In the lab, BaPd5 (P6/mmm) shows a density of 9.66 g/cm³ (CaCu5 type, X-ray density, X-ray powder diffraction). r2SCAN gives BaPd5 (space group P6/mmm) a D_calc of 9.58 g/cm3, a cohesive energy of 4.12 eV per atom and a density of states at the Fermi level of 0.91 per eV per atom. r2SCAN predicts that Ca2AcRuO6 (space group P21) has a D_calc of 6.16 g/cm3, an energy relative to competing phases of -30 meV/atom and a cohesive energy of 5.81 eV per atom.